r2SCAN run on Au3Cd5 (space group I4/mcm) finished: ρ = 12.10 g/cm^3, E_compound − E_competing phases = -1 meV atom⁻¹, cohesion energy = 2.16 eV atom⁻¹, DOS at EF = 0.15 per eV per atom
r2SCAN run on KIr2O4 (space group Pmmn) finished: ρ = 7.73 g/cm^3, E_compound − E_competing phases = 54 meV atom⁻¹, cohesion energy = 4.81 eV atom⁻¹, DOS at EF = 0.52 per eV per atom
HSE06 run on Ho2MgGeO6 (space group Pmc21) finished: ρ = 7.04 g/cm^3, E_compound − E_competing phases = 51 meV atom⁻¹
revTPSS run on Al₂TiZn (space group P4/mmm, no. 123) finished: ρ = 4.66 g/cm^3, DOS at EF = 0.32 per eV per atom
r2SCAN run on Ga₂HoPd (space group Cmcm, no. 63) finished: ρ = 9.45 g/cm^3, E_compound − E_competing phases = -32 meV atom⁻¹, DOS at EF = 0.37 per eV per atom
r2SCAN run on Cs₁₆F₄₂H₄La₈ORb₈ (space group P1, no. 1) finished: ρ = 4.08 g/cm^3, E_compound − E_competing phases = 43 meV atom⁻¹, cohesion energy = 4.44 eV atom⁻¹
r2SCAN run on DyRuSi₂ (space group P2₁/m, no. 11) finished: ρ = 7.57 g/cm^3, E_compound − E_competing phases = 2 meV atom⁻¹, DOS at EF = 0.38 per eV per atom
r2SCAN run on GaMnN₂ (space group P4̄m2, no. 115) finished: ρ = 5.46 g/cm^3, E_compound − E_competing phases = 184 meV atom⁻¹, cohesion energy = 4.35 eV atom⁻¹, DOS at EF = 0.21 per eV per atom
rev-vdW-DF2 run on IrSe₃Si (space group R3̄, no. 148) finished: ρ = 7.12 g/cm^3, E_compound − E_competing phases = 119 meV atom⁻¹
r2SCAN run on Co₂Nb₃NiSi₃ (space group Pnma, no. 62) finished: ρ = 7.51 g/cm^3, E_compound − E_competing phases = 5 meV atom⁻¹, cohesion energy = 5.97 eV atom⁻¹, DOS at EF = 0.53 per eV per atom
r2SCAN+rVV10 run on LiMgZn12AlGeF32 (space group P1) finished: ρ = 4.71 g/cm^3, E_compound − E_competing phases = 35 meV atom⁻¹, cohesion energy = 4.00 eV atom⁻¹
r2SCAN run on Cu₃HfO₁₂Ta₃ (space group R3̄, no. 148) finished: ρ = 8.38 g/cm^3, E_compound − E_competing phases = 337 meV atom⁻¹, cohesion energy = 6.17 eV atom⁻¹, DOS at EF = 0.22 per eV per atom
r2SCAN run on Ag₄O₈VW (space group F4̄3m, no. 216) finished: ρ = 6.92 g/cm^3, E_compound − E_competing phases = 60 meV atom⁻¹, cohesion energy = 4.70 eV atom⁻¹, DOS at EF = 0.57 per eV per atom
r2SCAN+D4 run on HfSiTe (hafnium silicon telluride) (space group I4/mmm, no. 139) finished: ρ = 8.10 g/cm^3, DOS at EF = 0.11 per eV per atom [lab value: HfSiTe (P4/nmm): density 8.47 g/cm³ (calculated from lattice parameters)]
r2SCAN run on Mo₃O₃₆Sc₁₇Tc (space group P1, no. 1) finished: ρ = 4.46 g/cm^3, E_compound − E_competing phases = 24 meV atom⁻¹, cohesion energy = 6.78 eV atom⁻¹
r2SCAN+rVV10 run on LiSiON (space group Pca21) finished: ρ = 2.79 g/cm^3, cohesion energy = 5.60 eV atom⁻¹